Simulation summary

| crystal | space group | case | theory | remark | mean density of states in a window of roughly ±0.4 eV centred on E$_F$ [states/eV per atom] |
|---|---|---|---|---|---|
| ordered Sn$_{0.5}$Ge$_{0.5}$ | R$\bar{3}$m | gallium at the tin position, 1 out of 14 | BLYP | - | 0.211 |
| Th$_4$Al$_7$Zn | Cmm2 | short dopant–dopant distance | r2SCAN+SOC | - | 0.726 |
| AuInSeTe | R3m | lead at the indium position, 1 out of 7 | DFT-PBE | doubtful | 0.209 |
| HfPtS$_2$Te$_2$ | Pm | selenium at the sulfur position (next to 1 Hf and 2 Pt), 1 out of 8 | r2SCAN+rVV10 | - | 0.158 |